Crystal	Case	Theory	Remark	Passivation reaction energy (negative if exothermic) exchanging atoms with fcc Al and Si (Fermi level at mid-gap of Si0.75Ge0.25) [eV]
a Si dangling bond (backed by three Si) with Al in place of the Si near the interface of SiO2 on Si0.75Ge0.25(001) strained to Si	0.8 Å into the Si0.75Ge0.25 from interface 2	HSE06	one site in one model; a hybrid's energy for a metal is a doubtful reference; not checked against measurements	-0.28